{"compound": "low-density amorphous InGaZnO4 (4.75 g/cm³) with an O vacancy", "system": "30 sampled sites that can trap electrons, Fermi level at the conduction band minimum", "method": "DD-PBE0", "remark": "a learned potential made the glass; not checked against measurements", "share of sites whose stable charge is 0 [%]": 100}